Computed values

r²SCAN+rVV10 run on hydroxyl-covered (0001) face of alpha-Al₂O₃ bearing 15.3 bridged OH groups per square nanometre, Ga atom (bonded to Cl, and to O of the surface) of intact adsorbed GaCl, coverage 0.73 per nm² (remark: partly dissociated, with a bond stretched by over 18%) finished: bond length Ga-Cl = 2.63 Å, bond length Ga-O (to the surface) = 2.17 Å, height above the adsorbate-free surface's top heavy atom = 1.9 Å